Simulation summary

With optB88-vdW//rev-vdW-DF2, we obtain for the reaction Ru(acac)2* → Ru(CH3C(O)CC(CH3)O)(acac)* + H* on Al-terminated RuAl(100) (acac: acetylacetonate) (remark: this method puts whole depositions too far uphill) a reaction energy (each species adsorbed separately) of -0.09 eV.
Calculations on the reaction CH3C* → CH2C* + H* on Al-terminated γ-TiAl(110) with rev-vdW-DF2 (remark: not checked against measurements) yield a reaction energy (each species adsorbed separately) of 0.00 eV.
Calculations on the etch step *Mo + *O → MoO(g) (the Mo is an adatom, and takes O from the terrace) on Mo(110) with 0.9 O/nm² on the terrace (1.12 nm² supercell) with RPBE//r2SCAN+rVV10 (remark: not checked against measurements; the open-shell product is less sure) yield a reaction energy (to the separated products) of 5.57 eV and a desorption energy of the gaseous product of 5.08 eV.
Calculations on the reaction Mo(CO)6 → Mo(CO)5* + CO* at a full inhibitor layer of trichloro(propyl)silane (bound by Si(nPr)Cl3 → SiC3H7* + 3 Cl*; 1.3 per nm²), less one molecule per cell, on bare (110) face of tungsten (surface cell area 1.48 nm²) with r2SCAN+rVV10 (remark: not checked against measurements) yield a reaction energy (from the separated reactants to the adsorbed products) of -6.02 eV.
With r2SCAN+rVV10, we obtain for the reaction O-H* + Hf(MeCp)2Me2 → O-Hf(MeCp)2Me* + CH4 (Hf(MeCp)2Me2 = dimethylbis(methylcyclopentadienyl)hafnium) on amorphous TiO2 with 4.1 OH/nm² (surface cell area 1.46 nm²) (remark: not checked against measurements; one patch of a glass that a learned potential made) a reaction energy (from the separated reactants to the adsorbed products) of -3.16 eV, a reaction energy (from the separated reactants to the separated products) of -2.87 eV and a desorption energy of the gaseous product of 0.29 eV.
With RPBE//rev-vdW-DF2, we obtain for the reaction Ru(acac)2(CO)2* + O* → Ru(CH3C(O)CHC(CH2)O)(acac)(CO)2* + OH* on Ru(10-15) (acac: acetylacetonate) (remark: this method puts whole depositions too far uphill) a reaction energy (each species adsorbed separately) of -1.08 eV.
With PBE0-D3(BJ) on r2SCAN+rVV10 geometries, we obtain for the reaction P=O + HF → P(F)-OH of one molecule with one P=O bond in B/P co-doped amorphous silica (3 B and 2 P per 14 Si, Si28B6P4O75 supercell) (at one 1.46 Å bond picked for a low transition state and for a low product, with the attacked P bonded to 4 O, and the double bond's O to 1 P) (remark: the same calculation in r2SCAN+rVV10 missed its lab check on reaction energies; the glass is a bond-switching model) a reaction energy (from the free gas and the empty glass, negative if favourable) of -0.46 eV.
Calculations on scission of surface-bound Rh(C2H5)F5 into surface-bound RhF5 and C2H5 on Rh(111) with RPBE//rev-vdW-DF2 (remark: this method puts whole depositions too far uphill) yield a reaction energy (each species adsorbed separately) of 0.12 eV.
With ωB97M-V//r2SCAN+rVV10, we obtain for the etch step (*NH)2(*O)SiF + H(g) → (*NH)(*O)SiHF + *NH• (H• breaking the Si-N back bond, from the Si side; NH in place of two of the site's O neighbours) on OH-terminated α-cristobalite SiO2(101) (4.9 single silanols/nm²) (1.63 nm² supercell) (remark: not checked against measurements; the product is barely a minimum) a reaction energy (from the separated reactants to the product) of 1.28 eV.
With HSE06-D3(BJ)//r2SCAN+rVV10, we obtain for the ligand transfer F* + AlCl(CH3)2 → CH3* + AlFCl(CH3), which hands CH3 to a top Ga atom (originally bonded to 3 F and 2 O; already with 1 CH3 in place of as many F) on fluorinated β-Ga2O3(010), with 11.6 F per nm² (1.37 nm² cell) (remark: not checked against measurements; the ligand ends on another atom; the surface is metastable, as it has a lower form) a reaction energy (from the separated reactants to the separated products) of -1.28 eV.
Calculations on Al(CH3)3* + NiCl2* -> Al(CH3)3Cl* + NiCl* on Al/Ni-terminated NiAl (110) with RPBE//rev-vdW-DF2 (remark: this method puts whole depositions too far uphill) yield a reaction energy (each species adsorbed separately) of 0.14 eV.
With RPBE//rev-vdW-DF2, we obtain for the reaction SiHI3* → SiHI2* + I* on Si-terminated ZrSi2(021) (axes c < a < b) (remark: not checked against measurements) a reaction energy (each species adsorbed separately) of -1.94 eV.
With r2SCAN+rVV10//rev-vdW-DF2, we obtain for the surface reaction CH3C(O)CC(CH3)O* + O* ⟶ CH3C(O)CC(CH2)O* + OH* on the Ir(211) slab (remark: not checked against measurements) a reaction energy (each species adsorbed separately) of -0.01 eV.
Calculations on the reaction Cl* + H* → HCl(g) (recombinative desorption) at neighbouring atoms of two dimers in one row (Si-Cl and Si-H) on otherwise bare Si0.5Ge0.5(001)-2×1 (2.46 nm² supercell) with RPBE//r2SCAN+rVV10 (remark: not checked against measurements; one random arrangement of the alloy) yield a reaction energy (to the separated products) of 2.06 eV.
Calculations on the dissociation of SiCl3N(C(CH3)(NCH(CH3)2))(CH(CH3)2)* into SiCl2N(C(CH3)(NCH(CH3)2))(CH(CH3)2)* and Cl* on the Si-terminated NiSi2(111) surface with RPBE//rev-vdW-DF2 (remark: not checked against measurements; a lower, chelated state may have been missed) yield a reaction energy (each species adsorbed separately) of -0.46 eV.
Calculations on the reaction O-H* + O-SiH(NMe2)2* → (O)2SiH(NMe2)* + HNMe2 (later ligand exchange; following O-H* + SiH(NMe2)3 → O-SiH(NMe2)2* + HNMe2; the grafted Si is bonded to one O of the surface) on amorphous InGaZnO4 with 6.9 OH per nm² (1.16 nm² cell) with RPBE//r2SCAN+rVV10 (remark: not checked against measurements; one patch of a glass that a learned potential made) yield a reaction energy (to the separated products, at the best site found) of -0.73 eV.